Q: What does HSE06@PBE give for ordered Al0.5Ga0.5N (space group P-6m2, hexagonal) (1/1 superlattice)?
A: The theoretical band-gap energy is 2.8 eV.

Task: estimate the DFT-LDA result for Sn4SSe2Te (space group Pm, monoclinic).
Answer: theoretical band-gap energy 0.4 eV

Q: What does r2SCAN+rVV10 give for CoNi3Fe3Mn (space group Pmm2, orthorhombic) (2/2 superlattice)?
A: The theoretical band-gap energy is 0.0 eV.

Q: What does HSE06 hybrid DFT give for a two-dimensional (2D) nanosheet of GaSe?
A: The theoretical band-gap energy is 3.0 eV.

Task: estimate the DFT (PBEsol) result for Fe2SbTe (space group P-6m2, hexagonal).
Answer: theoretical band-gap energy 0.0 eV

Q: What does HSE06 hybrid DFT give for a sheet of InTe (two layers, turned 180°, Te over a hollow)?
A: The theoretical band-gap energy is 1.5 eV.

Task: estimate the HSE06 hybrid DFT result for ordered AlAs0.5P0.5 (space group P3m1, trigonal) (1/1 superlattice).
Answer: theoretical band-gap energy 2.4 eV

Task: estimate the DFT (PBEsol) result for HfTiTaNbN4 (space group P2/m) (1 + 1 superlattice).
Answer: theoretical band-gap energy 0.0 eV

Task: estimate the rVV10 result for MoNbS4 (space group Cm, monoclinic).
Answer: theoretical band-gap energy 0.0 eV

Q: What does rev-vdW-DF2 give for Hf2S2TeSe (space group P3m1) (1 + 1 superlattice)?
A: The theoretical band-gap energy is 0.0 eV.

Q: What does PBE+D3(BJ) give for In2B2N2SbAs (space group R3m, rhombohedral) (2/2 superlattice)?
A: The theoretical band-gap energy is 0.0 eV.

Q: What does r2SCAN+rVV10 give for a two-dimensional (2D) nanosheet of CdF2 (180°-twisted bilayer, F-on-F stacking)?
A: The theoretical band-gap energy is 4.2 eV.

Task: estimate the revTPSS result for HfTiSiGe (space group Pm).
Answer: theoretical band-gap energy 0.0 eV

Task: estimate the r2SCAN meta-GGA result for TiSiGe2 (space group P-4m2, tetragonal) (1/1 superlattice).
Answer: theoretical band-gap energy 0.0 eV

Task: estimate the PBE0 result for GaInPAs (space group Pmm2, orthorhombic).
Answer: theoretical band-gap energy 1.5 eV

Q: What does DFT (PBE) give for Zn3Mg3S4Se2 (space group R3, rhombohedral) (1/1 superlattice)?
A: The theoretical band-gap energy is 2.1 eV.

Task: estimate the HSE03 result for a two-dimensional (2D) nanosheet of Sc2CdSe4 (bilayer, 180° twist, Se on top of Sc).
Answer: theoretical band-gap energy 1.6 eV

Q: What does DFT (PBE) give for InGaAl2P4 (space group P-4m2) (2 + 2 superlattice)?
A: The theoretical band-gap energy is 1.6 eV.

Q: What does DFT (PBEsol) give for AlKF4 (space group I-4m2, tetragonal)?
A: The theoretical band-gap energy is 6.4 eV.

Task: estimate the r2SCAN meta-GGA result for Nb5TaC3N3 (space group P31m, trigonal) (1/1 superlattice).
Answer: theoretical band-gap energy 0.0 eV

Task: estimate the HSE06@PBE result for MoWSe2TeS (space group P3m1, trigonal) (1/1 superlattice).
Answer: theoretical band-gap energy 1.0 eV

Q: What does DFT (PBEsol) give for Na6ZnSn2 (space group C2/m)?
A: The theoretical band-gap energy is 0.0 eV.

Task: estimate the r2SCAN meta-GGA result for SrSe2 (space group I4/mmm, tetragonal).
Answer: theoretical band-gap energy 1.0 eV

Q: What does DFT (PBEsol) give for In2HgCdSc2C4 (space group P-4m2, tetragonal) (1/1 superlattice) (remark: doubtful: the gap is so narrow that the bands may be crossed or inverted)?
A: The theoretical band-gap energy is 0.1 eV.